Sc2NiSi2 (space group C2/m, monoclinic) was studied in DFT (r2SCAN), where its states at the Fermi level per eV per atom of its element (Sc 3d) equals 0.57, its states at the Fermi level per eV per atom of its element (Ni 3d) equals 0.41 and its states at the Fermi level per eV per atom of its element (Si 3p) equals 0.19.
Pd12PtAu3 (space group P4/mmm, tetragonal) was studied in DFT (r2SCAN), where its states at the Fermi level per eV per atom of its element (Pd 4d) equals 1.21, its states at the Fermi level per eV per atom of its element (Pt 5d) equals 1.36 and its states at the Fermi level per eV per atom of its element (Au 5d) equals 0.24.
Ba2CaMg2 (space group P2_1/m, monoclinic) was studied in DFT (r2SCAN), where its states at the Fermi level per eV per atom of its element (Ba 5d) equals 0.92 and its states at the Fermi level per eV per atom of its element (Ca 3d) equals 0.50.
Rh3S4 (space group Fd-3m) was studied in DFT (r2SCAN), where its states at the Fermi level per eV per atom of its element (Rh 4d) equals 0.43 and its states at the Fermi level per eV per atom of its element (S 3p) equals 0.22.